First-principles data

Task: estimate the DFT-LDA result for the point defect Ge_Bi in C15 KBi₂ (1-in-16 replacement) (remark: doubtful: the k-mesh, or the interpolation on it, may be too coarse).
Answer: density of states within about 0.4 eV of the Fermi energy 0.264 states/eV per atom

Q: What does rev-vdW-DF2 give for the point defect Hf_Y in LiYGa₄ [P6̄m2] (16.7% Hf substitution) (remark: doubtful)?
A: The density of states within about 0.4 eV of the Fermi energy is 0.182 states/eV per atom.

Task: estimate the DFT (r2SCAN) result for neutral antisite vanadium on the Ta sublattice (site 1 of 2) in Ta₂NbVN₄ [Cm] (24-site supercell).
Answer: density of states within about 0.4 eV of the Fermi energy 0.104 states/eV per atom

Task: estimate the rSCAN result for TaMoCo₆ [P4/mmm] (remark: doubtful).
Answer: density of states within about 0.4 eV of the Fermi energy 0.579 states/eV per atom, spin polarisation near the Fermi level -37.20 % and highest spin moment of any atom 0.677 μ_B